Simulation summary

Within r²SCAN, ZnInAlS₄ (space group P3m1, trigonal) (treated as non-magnetic) is found to have a crystal density of 3.72 g/cc and a cohesive energy E_c of 3.68 eV per atom.
Y3CuSiS7 (space group P63) was studied in HSE, where its computed VBM–CBM gap equals 2.76 eV.
Within HSE, ZrSeS (space group P3m1, trigonal) (carriers: electrons) is found to have a smallest vertical energy difference, up to 5 eV, between the electron band and the next band near the conduction band edge in HSE06 of 2.27 eV.
CdInPS (space group R3m) was studied in HSE, where its computed VBM–CBM gap equals 1.53 eV.
Within diffusion Monte Carlo on cohesion (with LDA's fixed nodes, against r2SCAN), Mg4TeSe2S (space group P-4m2) is found to have a DMC correction to the cohesive energy of 0.00 eV per atom.
Ti₄SnSb (space group P6̄m2, hexagonal) was studied in r²SCAN, where its magnetic moment per atom equals 0.18 μ_B/atom.
Within r²SCAN, Cs₂CoSe₂ (space group Ibam, orthorhombic) is found to have a bulk modulus B of 20 GPa.
Within HSE06+D3, beta-As₄S₄ is found to have a formation energy from the elements of -0.13 eV per atom. When it is measured, the formation enthalpy is -31 kJ/mol for AsS (β, 298.15 K).
Within r2SCAN+DMFT at 600 K, paramagnetic, PtTi₃N₂ (space group P6₃/mmc, hexagonal) is found to have a DMFT mass enhancement of 1.14, a linear specific-heat coefficient γ (DMFT, per f.u.) of 6.9 mJ/(mol K²), an equal-time local moment from DMFT of 1.467 μB, a long-time μ_loc (DMFT) of 0.07 μB and a DMFT-calculated electronic gap of the paramagnet of 0.0 eV.
Mg₂HgTe₃ (space group Cc, monoclinic) was studied in r2SCAN+rVV10, where its cell volume per atom equals 33.8 Å³/atom.
Within r²SCAN, Ca₃Si₂O₇ (space group P2₁/c, monoclinic) is found to have a G-modulus of 48 GPa and a Young's modulus E of 123 GPa.
Within HSE, AgInSiS₄ (space group I4̄, tetragonal) is found to have a computed VBM–CBM gap of 2.93 eV.
The (100) surface of FeRh₆B₃ (space group Cm, monoclinic) was studied in r²SCAN, where its E_surf equals 2.07 J/m^2.
Within r²SCAN, Ti₂NbC₃ (space group Immm, orthorhombic) is found to have a bulk modulus B of 281 GPa.
Al2CS (space group I-42d) (compare: mixture) was studied in PBEsol against the same mixture relaxed again, where its ΔE vs. competing-phase mixture (PBEsol) equals -22 meV atom⁻¹.
Within r2SCAN+rVV10, the (100) surface of SrSiN₂ (space group P2₁/c, monoclinic) is found to have an E_surf of 0.84 J/m^2.